- Co2Mg3O7 (Cmc21, no. 36): r²SCAN+U and HSE06 position of the strongest infrared absorption band 495 cm⁻¹, highest infrared intensity among the vibrational modes 913 km/mol, total IR intensity 10223 km/mol, highest LO frequency of the IR-active modes 725 cm⁻¹
- HfCr2Sr3O9 (C2, no. 5): r²SCAN+U and HSE06 position of the strongest infrared absorption band 212 cm⁻¹, highest infrared intensity among the vibrational modes 2882 km/mol, total IR intensity 24768 km/mol, highest LO frequency of the IR-active modes 850 cm⁻¹
- Pt3Ba2O8 (C2/m, no. 12): r²SCAN position of the strongest infrared absorption band 487 cm⁻¹, highest infrared intensity among the vibrational modes 1540 km/mol, total IR intensity 6785 km/mol, highest LO frequency of the IR-active modes 639 cm⁻¹
- V2MgO4 (C2/c, no. 15): r²SCAN+U and HSE06 position of the strongest infrared absorption band 406 cm⁻¹, highest infrared intensity among the vibrational modes 1063 km/mol, total IR intensity 6653 km/mol, highest LO frequency of the IR-active modes 765 cm⁻¹